DFT results

When CaFe2O4-type BaLa2O4 is calculated with r²SCAN, the phonon free energy F_ph(50 K) is 41 meV/atom, the phonon free energy F_ph(100 K) is 38 meV/atom, the phonon free energy F_ph(200 K) is 22 meV/atom, the phonon free energy F_ph(298 K) is -4 meV/atom, the phonon free energy F_ph(600 K) is -123 meV/atom and the phonon free energy F_ph(1000 K) is -340 meV/atom.